Computed values

When MgYNi<sub>2</sub>Si<sub>2</sub>(11-20) [#164] (slab thickness = 6.0 Å) is calculated with DFT-HSE06, the E<sub>vac</sub> − E<sub>F</sub> is 4.12 eV.
When AuBi [#194] is calculated with DFT-PBEsol, the mean atomic volume is 25.0 A^3/atom.
We ran GW (G0W0@r2SCAN) on KLi<sub>2</sub>SbSe<sub>4</sub> [#121] and found that its calculated smallest valence-to-conduction band gap at the same k-point is 3.029 eV.
We ran DFT-PBEsol on Ir<sub>2</sub>Ni [#71] and found that its DOS near E<sub>F</sub> (about ±0.2 eV) is 1.097 states/eV per atom and its mean carrier speed at the Fermi energy is 3.693 10⁵ m/s.
We ran vdW-DF2 on LaPdGe<sub>2</sub>(001) [#63] (slab thickness = 8.8 Å) and found that its E<sub>vac</sub> − E<sub>F</sub> is 4.05 eV.
We ran DFT-PBEsol on Hf2Nb4C3 [C2/m] and found that its mean atomic volume is 14.4 A^3/atom.
When substitutional zirconium on the hafnium site in HfCoAl<sub>2</sub> [#123] (1/8 substitution) is calculated with DFT-r2SCAN, the lattice parameter along the a axis is 2.942 angstrom, the c is 6.916 angstrom, the mean dopant–neighbour distance over the 12 closest atoms is 2.959 angstrom and the volume change per atom is 0.227 %.
When Sc<sub>4</sub>As<sub>3</sub>S [#65] is calculated with OFR2, the DOS near E<sub>F</sub> (about ±0.4 eV) is 0.264 states/eV per atom.
When SrPdCuGe2 (strontium palladium copper germanide) [I-4m2] is calculated with PET-OMAD-S (machine-learned potential), the arithmetic mean of the Voigt and Reuss shear moduli is 36.57 GPa, the VRH-averaged elastic modulus E is 95.23 GPa, the C11 is 140.3 GPa, the C12 is 32.46 GPa, the C13 is 62.51 GPa and the C33 is 127.0 GPa.
We ran DFT-PBEsol on BSi<sub>2</sub>P [#122] and found that its formation energy per atom is -0.18 eV atom⁻¹.
When Pt<sub>4</sub>CuGa [#12] is calculated with DFT-r2SCAN, the lattice parameter along the a axis is 11.39 angstrom, the length of lattice vector b is 2.807 angstrom, the c is 5.565 angstrom, the mass density is 17.59 g/cm^3, the mean nearest-neighbour distance is 2.625 angstrom and the interaxial angle β in the conventional cell is 104.2 deg.
We ran optB88-vdW on a neutral Ba vacancy in Ba2Au3Sn4Bi [P-4m2] (30-atom cell, from the pure elements) (remark: doubtful: it includes the strain energy of another functional's geometry) and found that its ΔE<sub>f</sub> is 1.83 eV.
We ran DFT-HSE06 on CoSn(10-10) [#194] (slab thickness = 6.7 Å) (remark: doubtful: it includes the strain energy of another functional's geometry) and found that its surface energy is 1.38 J/m2.
We ran DFT (LDA) on the (100) surface of ZrNiSi [Imm2] (7.8 Å film) and found that its DOS near E<sub>F</sub> (about ±0.2 eV) is 0.789 states/eV per atom.
We ran PBEsol+D3 on CaBiO<sub>3</sub> [#148] and found that its mean atomic volume is 15.3 A^3/atom.
We ran rVV10 on a 2D slab of ordered InSe<sub>0.75</sub>S<sub>0.25</sub> [#6] (1 ML) and found that its electron band mass is 0.19 m₀.
We ran DFT-r2SCAN on the (11-20) surface of Ta2NbSiC4 [P3m1] (6.6 Å film) and found that its DOS near E<sub>F</sub> (about ±0.2 eV) is 0.351 states/eV per atom.
When Mn2Al2SiGe [Imma] is calculated with PET-OMat-S (machine-learned potential), the formation energy per atom is -0.28 eV atom⁻¹.
We ran DFT-r2SCAN on Sc<sub>3</sub>O(10-10) [#167] (slab thickness = 4.8 Å) and found that its DOS near E<sub>F</sub> (about ±0.2 eV) is 1.102 states/eV per atom.
We ran DFT-PBEsol on Ru<sub>5</sub>Ni<sub>2</sub> [#166] (remark: without LO-TO splitting) and found that its maximum zone-center phonon frequency (no LO-TO splitting) is 255 cm^-1.
We ran DFT-PBEsol on TiSnSb(100) [#70] (slab thickness = 8.2 Å) and found that its calculated band-gap energy is 0.00 eV.
When a neutral gallium monovacancy (site 3 of 6) in Ga<sub>6</sub>AlP<sub>6</sub>As [#160] (42-atom simulation cell, with respect to the elemental phases) is calculated with DFT-r2SCAN, the ΔE<sub>f</sub> is 4.59 eV.
We ran DFT-PBEsol on substitutional iron on the rhodium site in TaRhCu<sub>4</sub> [#216] (1/4 substitution) and found that its DOS near E<sub>F</sub> (about ±0.4 eV) is 0.535 states/eV per atom, its spin polarisation of the electronic states near the Fermi level is -16.91 %, its cell spin magnetic moment is 0.823 μ_B and its largest local magnetic moment (spin contribution) is 1.770 μ_B.
When the (001) surface of Co3Pt4Ni2 [C2/m] (15.0 Å film) is calculated with DFT-PBEsol, the net magnetization is 0.96 Bohr magnetons per atom.